Simulation summary

crystal  space group  case  method  remark  defect formation enthalpy ΔH_f [eV]
Ti4NbMo3C4  R3m  neutral Nb-on-Mo antisite defect, 24-atom cell, from the pure elements  HSE06 hybrid DFT  doubtful: it includes the strain energy of another functional's geometry  -0.77
Nb2Cr3Si  R-3m  neutral Cr monovacancy, 24-atom cell, from the pure elements  LAK  doubtful: it includes the strain energy of another functional's geometry  2.45
Pd3CuZn  Cmcm  neutral Pd monovacancy (site 2 of 3), 30-atom cell, from the pure elements  optPBE-vdW  doubtful: it includes the strain energy of another functional's geometry  0.95
Ba2Au6Ge3  P31m  neutral Au interstitial, 33-atom cell, from the pure elements  r2SCAN+SOC  -  -0.25
Nb2Ti3C5  R-3m  neutral C monovacancy (site 2 of 3), 40-atom cell, from the pure elements  PET-OMat-S (machine-learned potential)  -  0.53
Sn2Pt3S3Se7  P3m1  neutral Se monovacancy (site 3 of 7), 45-atom cell, from the pure elements  HSE06 hybrid DFT  doubtful: it includes the strain energy of another functional's geometry  1.19
Ca5Bi3O12  P-62m  neutral native Bi interstitial, 40-atom cell, from the pure elements  DFT (PBEsol)  -  -0.29
Mg3CdZn2Se6  Cm  neutral Cd-on-Zn antisite defect (site 2 of 2), 36-atom cell, from the pure elements  HSE06 hybrid DFT  doubtful: it includes the strain energy of another functional's geometry  0.20
Bi2Se3  P2_1/m  neutral Se-on-Bi antisite defect (site 2 of 2), 40-atom cell, Se-rich  PET-OMAD-S (machine-learned potential)  -  0.97
KAgSe  P4/nmm  neutral K monovacancy, 24-atom cell, from the pure elements  HSE06 hybrid DFT  doubtful: it includes the strain energy of another functional's geometry  2.57
Nb5Pt3O  P6_3/mcm  neutral O monovacancy, 36-atom cell, from the pure elements  DFT-LDA  doubtful: it includes the strain energy of another functional's geometry  4.84
WMoSn  I4/mmm  neutral W monovacancy, 30-atom cell, from the pure elements  r2SCAN meta-GGA  -  3.76
Fr2GeAs2  C2/c  neutral Li interstitial defect, 30-atom cell, from the pure elements  r2SCAN+D3(BJ)-ATM  -  0.50
La3Rh2In3  P-1  neutral Rh monovacancy, 32-atom cell, from the pure elements  r2SCAN meta-GGA  -  1.58
SnGe9Si2  Cm  neutral Ge monovacancy (site 5 of 9), 36-atom cell, from the pure elements  SevenNet-0 (machine-learned potential)  -  1.20
RbKI2O6  Pm  neutral H interstitial, 30-atom cell, from the pure elements  r2SCAN meta-GGA  -  2.41
BaSnO3  R-3  neutral O monovacancy, 40-atom cell, from the pure elements  OFR2  doubtful: it includes the strain energy of another functional's geometry  3.98
In2GaAs2Sb  Pmm2  neutral As monovacancy (site 3 of 4), 24-atom cell, from the pure elements  mBEEF  doubtful: it includes the strain energy of another functional's geometry  2.62
Y2PdGa  Fm-3m  neutral Pd-on-Y antisite defect, 32-atom cell, from the pure elements  r2SCAN meta-GGA  -  1.05
Cu11Sb3  Pm  neutral Sb-on-Cu antisite defect (site 1 of 11), 28-atom cell, Cu-rich  MACE-MPA-0 (machine-learned potential)  -  1.39
Ta2NbVN4  Pmm2  neutral Nb-on-V antisite, 32-atom cell, from the pure elements  PET-OMat-S (machine-learned potential)  -  -0.02
Ti10PdSb5  C2  neutral Pd-on-Ti antisite defect (6-fold site), 32-atom cell, from the pure elements  r2SCAN+D3(BJ)-ATM  -  0.69
LiTiNO  Pmmn  neutral O vacancy, 32-atom cell, from the pure elements  r2SCAN+rVV10  -  6.15
Ga5AlSb6  Pmm2  neutral H interstitial, 24-atom cell, from the pure elements  DFT-LDA  -  1.18
ScZn3InO6  R3m  neutral O monovacancy (site 4 of 6), 33-atom cell, from the pure elements  DFT (PBEsol)  -  5.89
Nb4AlB  P4/mcc  neutral N interstitial defect, 24-atom cell, from the pure elements  r2SCAN meta-GGA  -  -0.91
Yb5Cu2Cd  I4/mcm  neutral Cd-on-Yb antisite (14-fold site), 32-atom cell, from the pure elements  HSE06 hybrid DFT  doubtful: it includes the strain energy of another functional's geometry  -0.44
ScAu4Zn3  P4/mmm  neutral Zn monovacancy (site 3 of 3), 32-atom cell, from the pure elements  r2SCAN meta-GGA  -  0.54
PdSnSe4  C2/m  neutral Sn monovacancy, 36-atom cell, from the pure elements  r2SCAN+D3(BJ)  -  3.34
Ti3Pt3GeSi2  Imm2  neutral Ge monovacancy, 36-atom cell, from the pure elements  HSE06 hybrid DFT  doubtful: it includes the strain energy of another functional's geometry  4.53
Sr3Ca4Zn  P4/mmm  neutral Ca-on-Sr antisite defect (site 2 of 2), 32-atom cell, from the pure elements  DFT-LDA  doubtful: it includes the strain energy of another functional's geometry  0.16
PbCd2Hg2Se5  P1  neutral Cd monovacancy (site 2 of 2), 30-atom cell, from the pure elements  HSE06 hybrid DFT  doubtful: it includes the strain energy of another functional's geometry  2.60